At the HSE06 level, a P–C defect pair (P_{C}–C_{i}) in 4H-SiC (at the k site of the C sublattice, magnetization 0 μB (charge state +3) and 1 μB (charge state +2), metastable geometry in charge state +3) (remark: it has rearranged away from the named sites; the pair isn't bound at some charges) shows a configuration-coordinate difference ΔQ between the q = +3 and q = +2 equilibrium geometries of 3.97 amu^½ Å and a peak atomic displacement for the +3/+2 charge-state pair of 0.84 angstrom.
According to ωB97M-V//r2SCAN+rVV10, the etch reaction SrF2(s) + 2 C2H6(g) → Sr(C2H5)2(g) + 2 HF(g) of SrF2 (bulk) [Fm-3m] (remark: only r2SCAN+rVV10 has a lab check's verdict) has an overall reaction energy per atom removed of 10.40 eV.
At the DD-RSH-CAM level, Pd at an interstitial site (Pd_{i}) in WO3 [P21/c] (remark: this charge state isn't settled) shows a nearest-neighbour Pd–O distance, charge state +4 of 1.90 angstrom, a nearest-neighbour Pd–O distance, charge state +3 of 1.94 angstrom, a nearest-neighbour Pd–O distance, charge state +2 of 2.01 angstrom, a nearest-neighbour Pd–O distance, charge state +1 of 2.27 angstrom, a nearest-neighbour Pd–O distance, charge state -1 of 2.23 angstrom and a nearest-neighbour Pd–O distance, charge state -2 of 2.20 angstrom.
According to GGA-PBEsol, the band of the rock of SiH3 bonded to Ge (2 modes per cell) at the reacting site after the step SiH4(g) → SiH3* + H* (at the two atoms of one dimer (bare Ge and bare Ge)) on otherwise Cl-passivated Ge(001)-(2×1) surface (2.6 nm² supercell) (remark: not checked against measurements; the product may have lower forms; rough, from few k-points) has an in-plane infrared intensity I_x + I_y per cell of 32 km/mol.